Computed values

PBEsol predicts that a supported Co_4 cluster on bare m-WO₃(001) (adsorption only, no surface reaction) (remark: the same calculation in r2SCAN+rVV10 missed its lab check; an atom lies within the surface; the heaped form may be barely stable, or a saddle) has a heaped or upright minus flat-lying energy difference of 0.77 eV.